First-principles data

Crystal, Space group, Case, Theory, Remark, Griffith mode-I fracture toughness (lowest over the crack front's directions) [MPa m^0.5], Griffith mode-I fracture toughness (highest over the crack front's directions) [MPa m^0.5]
PbTe, Fm-3m, cleavage on the (111) plane, r²SCAN, this method missed its lab check; may depend on the slab's thickness; leaves out plastic flow and lattice trapping, 0.204, 0.206
LiNbO₃, R3c, "brittle cleavage parallel to the (10-10) crystallographic plane, structure type: LiNbO₃", r²SCAN, this method missed its lab check; a lower magnetic state may have been missed; a lower structure may be missing; may depend on the slab's thickness; leaves out plastic flow and lattice trapping, 0.65, 0.67
NbAl₃, I4/mmm, "brittle cleavage parallel to the (101) crystallographic plane, Al3Ti-type structure", r²SCAN, this method missed its lab check; r2SCAN probably overstates the clean faces' magnetism; leaves out plastic flow and lattice trapping, 1.06, 1.08
TaN, P-62m, "brittle cleavage parallel to the (10-10) crystallographic plane, ε-type structure", r²SCAN, this method missed its lab check; r2SCAN probably overstates the clean faces' magnetism; may depend on the slab's thickness; leaves out plastic flow and lattice trapping, 1.75, 1.85